Calculations on AlMe2(OiPr) adsorbed on Si(100)-(2×1), with one H on each dimer atom (adsorbed as the whole molecule, 0.85 per square nanometre) with r²SCAN+rVV10 (remark: at best metastable, as a reacted form is lower in r2SCAN+rVV10) yield a d_min(Al_ads-H_surf) of 2.07 Å and a largest adsorption-induced change in Al-C bond length of 0.017 Å.